Crystal & Space group & Theory & Reflectance (λ = 450 nm) [%] & Reflectance (λ = 550 nm) [%] & Reflectance (λ = 633 nm) [%] & Reflectance (λ = 650 nm) [%] \\
\hline
Y6SnSi2Te3 & C2/m & r2SCAN+rVV10 & 34 & 36 & 38 & 38 \\
rhombohedral MgHfZr2 intermetallic & R3m & r2SCAN & 53 & 61 & 62 & 61 \\
orthorhombic Hf6NbRh5 intermetallic & Immm & r2SCAN & 47 & 53 & 59 & 59 \\
orthorhombic Zr3Co intermetallic & Pnma & r2SCAN & 55 & 58 & 57 & 58 \\